Computed values

[rVV10] monoclinic C2N2O6Se2 in No. 15: theoretical band gap = 2.21 eV
[optB86b-vdW] orthorhombic AlPbZnZr in No. 47, -0.8% (001) biaxial strain (remark: doubtful): mean Fermi velocity = 5.756 10⁵ m/s